Task: estimate the r²SCAN+rVV10 result for Pm-3m Ca3BiN(110) on P63/mmc LiNbO2(0001).
Answer: interfacial work of separation 1.00 J/m², shortest interatomic distance across the interface 2.38 angstrom and interfacial dipole energy 1.29 eV

Q: What does r²SCAN+rVV10 with HSE06 band edges give for Pm-3m VIr3(100) on Fd-3m MgIn2S4(100) (remark: this method failed a lab check: a barrier's change between two metals on one substrate)?
A: The E_c − E_F at the interface is 0.396 eV and the E_F − E_v at the interface is 2.33 eV.

Task: estimate the r²SCAN+rVV10 result for TiN(001)/thortveitite-type Sc2Si2O7(110).
Answer: separation between the metal and substrate slabs 2.02 angstrom

Q: What does r²SCAN+rVV10 give for a cubic HfC(100)/tetragonal Hf2Si(001) junction?
A: The interfacial work of separation is 3.63 J/m², the shortest interatomic distance across the interface is 2.30 angstrom and the ΔΦ (film relative to the substrate) is -0.126 eV.

Q: What does r²SCAN+rVV10 with HSE06 band edges give for the face-centered cubic Al(110)/cubic ZrOS(110) interface (remark: this method failed a lab check: a barrier's change between two metals on one substrate)?
A: The E_c − E_F at the interface is 0.772 eV and the E_F − E_v at the interface is 2.71 eV.

Q: What does r²SCAN+rVV10 with HSE06 band edges give for the cubic CdSe(110)/tetragonal InGaAs2(100) [zincblende (110)] interface, coincidence cell 3?
A: The VBO (film relative to the substrate) is -1.05 eV and the CBO (film relative to the substrate) is -0.216 eV.

Task: estimate the r²SCAN+rVV10 result for P4/nmm PrOI(001) on Fd-3m Si(100).
Answer: interfacial work of separation 0.262 J/m², shortest interatomic distance across the interface 2.98 angstrom and interfacial dipole energy -0.553 eV

Q: What does r²SCAN+rVV10 give for a rutile-type IrO2(100)/o-Zr3N4(100) junction?
A: The shortest interatomic distance across the interface is 1.84 angstrom and the interfacial dipole energy is 1.48 eV.

Task: estimate the r²SCAN+rVV10 result for R-3m LiRhO2(10-14) on Fm-3m GeTe(100).
Answer: interfacial work of separation 1.38 J/m², shortest interatomic distance across the interface 1.93 angstrom and interfacial dipole energy -0.214 eV

Q: What does r²SCAN+rVV10 give for Au(111)/spinel-type MgGa2O4(001) (remark: this method failed a lab check: a work of adhesion's change between two substrates)?
A: The interfacial work of separation is 0.720 J/m², the metal–substrate work of adhesion W_a (not exceeding 2σ_metal) is 0.724 J/m² and the wetting angle θ is 114 °.

Task: estimate the r²SCAN+rVV10 with HSE06 band edges result for the tetragonal Ag2BaGeS4(001)/B3 BeTe(110) interface, coincidence cell 3.
Answer: VBO (film relative to the substrate) -0.192 eV and CBO (film relative to the substrate) -0.950 eV

Task: estimate the r²SCAN+rVV10 with HSE06 band edges result for the cubic SnF3(110)/tetragonal MnO2(110) interface.
Answer: VBO (film relative to the substrate) -1.84 eV and CBO (film relative to the substrate) 0.358 eV

Q: What does r²SCAN+rVV10 with HSE06 band edges give for the orthorhombic perovskite BaPbO3(121)/cubic ZrO2(110) interface?
A: The VBO (film relative to the substrate) is 0.325 eV and the CBO (film relative to the substrate) is -4.15 eV.

Q: What does r²SCAN+rVV10 with HSE06 band edges give for the cubic Ge(111)/hexagonal BN(0001) interface?
A: The VBO (film relative to the substrate) is 1.89 eV and the CBO (film relative to the substrate) is -2.96 eV.

Q: What does r2SCAN give for Ag with Ru in solid solution (650 K)?
A: The Gibbs energy of GB segregation is -0.053 eV, the ΔE_seg (deepest site) is -0.045 eV and the volume misfit of the solute atom is -2.79 Å^3.

Q: What does r²SCAN+rVV10 with HSE06 band edges give for the rhombohedral Sr2NBr(10-14)/cubic InP(110) interface?
A: The VBO (film relative to the substrate) is -0.227 eV and the CBO (film relative to the substrate) is 1.27 eV.

Q: What does r²SCAN+rVV10 give for a hexagonal C(0001)/rhombohedral NaInSe2(10-14) junction?
A: The shortest interatomic distance across the interface is 3.33 angstrom and the interfacial dipole energy is -0.336 eV.

Q: What does r²SCAN+rVV10 give for a tetragonal Zr9S2(001)/fcc Cu(100) junction?
A: The interfacial work of separation is 3.44 J/m², the shortest interatomic distance across the interface is 2.55 angstrom and the ΔΦ (film relative to the substrate) is -0.994 eV.

Task: estimate the a dielectric-dependent hybrid+SOC result for the KTaO3/CaxPb1−xSnO3 (x = 0.5) heterojunction, (001) orientation, at the in-plane lattice constant of Ca0.5Pb0.5SnO3 (remark: this method failed a lab check: barrier for electrons).
Answer: CBO (second layer relative to the first layer) 0.333 eV

Task: estimate the r²SCAN+rVV10 result for a fcc Cu(110)/cubic NiAl(110) junction.
Answer: interfacial work of separation 3.05 J/m², shortest interatomic distance across the interface 2.38 angstrom and ΔΦ (film relative to the substrate) -0.365 eV

Task: estimate the r²SCAN+rVV10 with HSE06 band edges result for the orthorhombic ZrSi(111)/cubic ZrO2(111) interface (remark: this method failed a lab check: a barrier's change between two metals on one substrate).
Answer: E_c − E_F at the interface 0.774 eV and E_F − E_v at the interface 4.22 eV

Q: What does r²SCAN+rVV10 give for a Mn5Si3-type Y5Si3(10-10)/cubic TiN(100) junction?
A: The interfacial work of separation is 1.68 J/m², the shortest interatomic distance across the interface is 2.31 angstrom and the ΔΦ (film relative to the substrate) is 0.177 eV.

Q: What does r²SCAN+rVV10 give for a tetragonal Ca2ZnN2(001)/cubic InP(110) junction?
A: The interfacial work of separation is 0.699 J/m², the shortest interatomic distance across the interface is 2.26 angstrom and the interfacial dipole energy is -2.46 eV.

Q: What does r²SCAN+rVV10 give for a cubic TiN(100)/cubic CaO(100) junction?
A: The shortest interatomic distance across the interface is 2.12 angstrom and the interfacial dipole energy is 1.32 eV.

Task: estimate the r²SCAN+rVV10 result for a cubic RuAl(100)/antiferroelectric PbZrO3(001) junction (remark: this method failed a lab check: work of separation).
Answer: interfacial work of separation 2.86 J/m²

Q: What does HSE06+SOC give for the InAs1−xSbx (x = 0.0625)/GaAs1−xSbx (x = 0.9375) heterojunction, (001) orientation, at the in-plane lattice constant of InAs?
A: The CBO (second layer relative to the first layer) is 0.801 eV, the VBO (first layer relative to the second layer) is -0.465 eV, the computed bandgap of the first layer is 0.212 eV and the computed bandgap of the second layer is 0.548 eV.

Task: estimate the r²SCAN+rVV10 result for an orthorhombic YSi(010)/cubic Ir(110) junction.
Answer: interfacial work of separation 4.97 J/m², shortest interatomic distance across the interface 2.45 angstrom and ΔΦ (film relative to the substrate) -2.53 eV

Task: estimate the r²SCAN+rVV10 result for a cubic CoAl(110)/monoclinic Pb2O3(100) junction (remark: this method failed a lab check: work of separation).
Answer: interfacial work of separation 2.76 J/m²

Task: estimate the r²SCAN+rVV10 result for Fm-3m Ag(100) on Fdd2 Sr3P4(010).
Answer: shortest interatomic distance across the interface 2.58 angstrom and interfacial dipole energy 1.54 eV

Task: estimate the r²SCAN+rVV10 result for P-4m2 AlInAs2(112) [zincblende (110)] on P63/mmc WS2(0001).
Answer: interfacial work of separation 0.244 J/m², shortest interatomic distance across the interface 3.29 angstrom and interfacial dipole energy -0.0252 eV

Task: estimate the r2SCAN result for CaZnOS [P6_3mc].
Answer: B_0 78 GPa

Task: estimate the r2SCAN result for the interface between RuSb and amorphous SiO2 (remark: a learned potential made the glass).
Answer: WF_eff 4.45 eV, workfunction of the detached gate metal 4.48 eV and unrelaxed W_ad 0.026 J/m²